{"formula": "h-BN strained by (−1, −1)% with C substituting for B at (-1,0) and (1,1) and for N at (0,0) and (1,0)", "xc": "r2SCAN Berry phase and orbital centroids", "Stark dipole moment [D]": 13.8}
{"formula": "ScMo6S8", "sg": "P-1", "case": "(100) surface", "xc": "DFT (r2SCAN)", "workfunction [eV]": 5.2}
{"formula": "scandium iridium boride ScIr3B4", "sg": "P6_3/m, no. 176", "xc": "DFT (r2SCAN)", "magnetic moment per atom [Bohr magnetons per atom]": 0.0}
{"formula": "sodium zirconium selenide NaZr4Se5", "sg": "R3m, no. 160", "case": "(0001) facet, alternative slab cut", "xc": "DFT (r2SCAN)", "surface energy γ [J/m^2]": 0.8}
{"formula": "GaAs (Tl knock-on, strain +1%)", "xc": "DFT (PBEsol)", "energy stored in the Frenkel pair [eV]": 4.77, "relaxation volume of the defect pair [Å³]": -1.49}
{"formula": "rhombohedral I3Sb", "measured": "density = 4.92 g/cm³ (290 K)", "xc": "r2SCAN+D4", "density [g/cc]": 4.94, "energy relative to the most stable decomposition products [meV/atom]": -119}
{"formula": "MoO6Te", "sg": "R-3, no. 148", "xc": "r2SCAN+U", "magnetic moment per atom [Bohr magnetons per atom]": 0.0}
{"formula": "Ba3MgSe2S3", "sg": "P63/mcm", "xc": "r2SCAN+rVV10", "formation enthalpy [eV atom⁻¹]": -2.0}
{"formula": "O4PPr3Zn", "sg": "R-3m, no. 166", "xc": "DFT (r2SCAN)", "density [g/cc]": 6.37, "energy relative to the most stable decomposition products [meV/atom]": 6}
{"formula": "silver sulfide Ag2S", "sg": "Cmcm, no. 63", "measured": "Ag2S (β, acanthite, P21/c): formation enthalpy = -7.6 kcal/mol", "xc": "DFT (r2SCAN)", "formation enthalpy [eV atom⁻¹]": -0.1}
{"formula": "TaC on six monolayers of AlN on GaN strained by +0%, with In in channel monolayer 6", "xc": "Our DFT code (PBE)", "remark": "planes in order from the GaN", "carrier density per unit area [10¹²/cm²]": 1.95, "⟨ΦB⟩ [eV]": 2.12, "minimum buckling height of the nitride planes [Å]": 0.59, "2DEG depth [Å]": 12.6, "sub-band splitting [eV]": 0.818}
{"formula": "CsPt2Si2", "sg": "I4/mmm", "case": "(001) surface", "xc": "DFT (PBE)", "surface energy γ [J/m^2]": 0.2}
{"formula": "ZnTe with P impurities at 10^17 cm⁻³, grown at 700 °C under conditions corresponding to 0.5 on a scale from anion-poor (0) to anion-rich (1)", "xc": "VASP (PBEsol)", "common logarithm of the number of holes per cubic centimeter": 17.99, "chemical-potential supersaturation [eV]": -0.815}
{"formula": "ZrO2: monoclinic ZrO2 with 2 Al and 1 O added, and 2 Zr removed, in charge state −1, structure 4ced53", "xc": "DFT (r2SCAN)", "energy relative to the initial configuration [eV]": -1.17}
{"formula": "Y-Au-Tl compound YAuTl", "sg": "F-43m, no. 216", "xc": "DFT (r2SCAN)", "formation enthalpy [eV atom⁻¹]": -0.6}
{"formula": "calcium germanide CaGe", "sg": "Pnma, no. 62", "case": "(210) facet", "xc": "DFT (r2SCAN)", "energy barrier for dissociating gaseous NH3 on the surface (r²SCAN) [eV]": 0.18, "energy barrier for NH3 dissociation from the molecularly adsorbed state (r²SCAN) [eV]": 1.07, "r2SCAN transition-state energy for NH3 dissociation [eV]": 0.18, "r2SCAN molecular adsorption energy of NH3 [eV]": -0.89, "final-state energy for NH3 dissociation onto adjacent sites (r2SCAN) [eV]": -0.76}
{"formula": "Sn solute in Rh under −1.3 GPa at T = 750 °C", "xc": "DFT (PBEsol)", "remark": "positive pressure is hydrostatic tension", "solute–vacancy exchange barrier [eV]": 0.846, "attempt frequency ν0 [THz]": 2.69}
{"formula": "HS–Si–NH–Si–Br dimers at +0.5% strain", "xc": "DFT (PBE)", "strain and crowding energy E_strain+crowding [eV per dimer]": 0.75}
{"formula": "S2SbTeTl3", "sg": "P2_12_12_1, no. 19", "xc": "r2SCAN with spin-orbit coupling", "VBM spin splitting (r2SCAN) [meV]": 155, "CB-edge spin splitting Δc from r2SCAN [meV]": 80, "linear spin-splitting coefficient at the conduction band minimum (r2SCAN) [eV Å]": 0.90, "r2SCAN Rashba fraction of the CBM spin texture [%]": 0.0, "fraction of the CBM spin texture along a single axis (r2SCAN) [%]": 100}
{"formula": "Re(0001)-supported Pd3Au with an applied strain of −0.5% at 180 °C", "xc": "RPBE harmonic vibrations", "CO–metal stretching vibration frequency in the atop geometry [cm⁻¹]": 390, "C–O stretching frequency of atop CO [cm⁻¹]": 2052}
{"formula": "Pd-Hf-Al compound Pd2HfAl", "sg": "P6_3/mmc, no. 194", "case": "spin-paired calculation", "xc": "DFT (r2SCAN)", "mean atomic volume [Å³/atom]": 17}
{"formula": "SnS with Na impurities at 10^18.3 cm⁻³, grown at 680 °C under conditions corresponding to 1 on a scale from anion-poor (0) to anion-rich (1)", "xc": "Our DFT code (r2SCAN)", "common logarithm of the number of holes per cubic centimeter": 20.38, "log10(compensating charge concentration [cm^-3])": 14.89, "log10 of the solubility limit in cm⁻³": 20.71, "chemical-potential supersaturation [eV]": -0.590}
{"formula": "O2Sc2Se", "sg": "P6_3/mmc, no. 194", "xc": "DFT (r2SCAN)", "density [g/cc]": 4.66, "energy relative to the most stable decomposition products [meV/atom]": 0, "cohesion energy [eV atom⁻¹]": 6.48}
{"formula": "strontium aluminum sulfide SrAl2S4", "sg": "P4/nbm, no. 125", "xc": "DFT (r2SCAN)", "formation enthalpy [eV atom⁻¹]": -1.7}
{"formula": "Cd-Zn compound Cd3Zn", "sg": "P6_3/mmc, no. 194", "xc": "r2SCAN, for its lowest face", "specific surface energy [J/m^2]": 0.28, "work function [eV]": 3.90}
{"formula": "cesium europium bromide Cs2EuBr4", "sg": "I4/mmm, no. 139", "xc": "r2SCAN+rVV10", "mean atomic volume [Å³/atom]": 43}
{"formula": "ThW2O8", "sg": "I4/m", "measured": "ThW2O8 (phase not stated): formation enthalpy = -710.8 kcal/mol", "xc": "rev-vdW-DF2", "formation enthalpy [eV atom⁻¹]": -2.7}
{"formula": "CuGaI4", "sg": "I-4", "xc": "the study of doping limits (r2SCAN, against HSE06's band edges)", "EF − EV at the p-type doping limit [eV]": -0.09, "E_CBM − E_pin for n-type doping [eV]": 1.45}
{"formula": "Th-Rh-Pb compound Th2Rh2Pb", "sg": "P4/mbm, no. 127", "xc": "DFT (r2SCAN)", "formation enthalpy [eV atom⁻¹]": -0.9}
{"formula": "GeO3Zn ilmenite", "xc": "hybrid DFT (HSE06)", "mean atomic volume [Å³/atom]": 10}
{"formula": "MgBeSi", "sg": "P63/mmc", "xc": "DFT (PBE)", "density [g/cc]": 2.18, "energy relative to the most stable decomposition products [meV/atom]": 91, "cohesion energy [eV atom⁻¹]": 3.25, "total DOS at the Fermi energy [per eV per atom]": 0.16}
{"formula": "Y-Pb compound Y3Pb", "sg": "Pm-3m, no. 221", "xc": "DFT (PBE)", "magnetic moment per atom [Bohr magnetons per atom]": 0.3}